DFT results

## ordered W$_{0.625}$Mo$_{0.375}$ (R32)
DFT (PBEsol) results
DOS within ~0.4 eV of E$_F$: 0.523 states/eV per atom

## In$_4$Zn$_3$AgBa$_2$ (P$\bar{4}$m2), neutral In antisite on the Zn site (5-fold site), 30-atom host supercell
hybrid DFT (HSE06) results
DOS within ~0.4 eV of E$_F$: 0.443 states/eV per atom

## ZrHfCS (P6$_3$mc), I dopant on a S site, 1 of 8 replaced
BEEF-vdW results
remark: doubtful
DOS within ~0.4 eV of E$_F$: 0.269 states/eV per atom

## Rb2NbCl6 (Fm-3m), V substituting for Nb, 1 in 4
OFR2 results
remark: doubtful: a missing or small moment may come from starting with too little spin, or none
DOS within ~0.4 eV of E$_F$: 0.553 states/eV per atom
spin polarization around the Fermi energy: 20.24 %
net spin magnetisation per cell: 2.113 μ_B

## Sr2Cu (Pnma), Ba substituting for Sr (site 1 of 2), 1 in 16
DFT (PBEsol) results
DOS within ~0.4 eV of E$_F$: 0.867 states/eV per atom

## rhodplumsite (Pb$_2$Rh$_3$S$_2$), Sb dopant on a Pb site (6-fold site), 1 of 8 replaced
DFT-LDA results
remark: doubtful: the average over energy may be far from the value at the Fermi level itself, and can even change the other way
DOS within ~0.4 eV of E$_F$: 0.538 states/eV per atom

## Bi$_2$Ag$_5$MgSe$_8$ (P1), closely spaced dopants
SG4 results
DOS within ~0.4 eV of E$_F$: 0.525 states/eV per atom

## Ba$_4$AsSe$_2$ (P2$_1$/m), neutral Se antisite on the As site, 28-atom host supercell
N12 results
DOS within ~0.4 eV of E$_F$: 0.597 states/eV per atom

## Pd$_{14}$MnMg (P4/mmm), neutral Pd vacancy (site 1 of 5), 32-atom host supercell
DFT (r2SCAN) results
DOS within ~0.4 eV of E$_F$: 0.980 states/eV per atom
spin polarization around the Fermi energy: -16.93 %
largest on-site spin moment: 4.303 μ_B

## Ir$_2$MgO$_6$ (P4$_2$/mnm)
DFT (r2SCAN) results
DOS within ~0.4 eV of E$_F$: 0.482 states/eV per atom

## AlRh$_3$La$_2$ (R$\bar{3}$m), neutral interstitial H, 24-atom host supercell
r²SCAN+SOC results
DOS within ~0.4 eV of E$_F$: 0.415 states/eV per atom

## SnIn$_9$Mg$_2$ (P4/mmm), neutral In vacancy (site 4 of 4), 24-atom host supercell
TM results
DOS within ~0.4 eV of E$_F$: 0.458 states/eV per atom

## TiWPt2Si4 (P4/mmm), neutral Ti-on-Pt antisite (next to 2 Pt, 8 Si and 4 W), 32-atom cell
DFT (r2SCAN) results
DOS within ~0.4 eV of E$_F$: 0.517 states/eV per atom

## IrMg$_2$Ca (Cmcm), Ag dopant on a Mg site, 1 of 16 replaced
hybrid DFT (HSE06) results
DOS within ~0.4 eV of E$_F$: 0.350 states/eV per atom

## InNi$_2$CoSb (P$\bar{6}$m2)
DFT (r2SCAN) results
DOS within ~0.4 eV of E$_F$: 0.773 states/eV per atom

## vanadium (V) (Im$\bar{3}$m)
MN15-L results
DOS within ~0.4 eV of E$_F$: 1.547 states/eV per atom

## IrU$_2$C$_2$ (I4/mmm), neutral Ir antisite on the U site, 25-atom host supercell
PBEsol+SOC results
remark: doubtful
DOS within ~0.4 eV of E$_F$: 1.512 states/eV per atom
net spin magnetisation per cell: 3.628 μ_B
largest on-site spin moment: 0.527 μ_B
maximum absolute m$_{orb}$ over all atomic sites: 0.511 μ_B

## V$_3$Ta$_2$Hf$_2$C$_7$ (R3m), Ti dopant on a vanadium site (site 3 of 3), with 16.7% titanium
DFT (r2SCAN) results
DOS within ~0.4 eV of E$_F$: 0.336 states/eV per atom

## C15 Cr$_2$Nb (Fd$\bar{3}$m)
TPSS results
DOS within ~0.4 eV of E$_F$: 1.117 states/eV per atom

## Au$_2$Nb$_3$ (I4/mmm)
vdW-DF3-opt1 results
DOS within ~0.4 eV of E$_F$: 0.673 states/eV per atom

## VTaTi$_2$N$_2$ (P4mm)
DFT (PBEsol) results
DOS within ~0.4 eV of E$_F$: 0.537 states/eV per atom

## Zn$_3$NiRh$_2$ (P$\bar{3}$m1)
optPBE-vdW results
DOS within ~0.4 eV of E$_F$: 0.542 states/eV per atom

## yttrium hexaboride (YB$_6$) (Pm$\bar{3}$m), Sn dopant on an Y site, 1 of 8 replaced
optB88-vdW results
DOS within ~0.4 eV of E$_F$: 0.129 states/eV per atom

## Al$_4$Ga$_3$CuBa$_2$ (C222), Pb dopant on a Ga site (5-fold site), 1 of 9 replaced
HSEsol results
DOS within ~0.4 eV of E$_F$: 0.280 states/eV per atom